Calculated properties

When the (100) face of ordered Cd0.5Zn0.5S [Pna21] (d_slab = 10.2 Å) is calculated with DFT (r2SCAN), the ionization potential is 6.20 eV.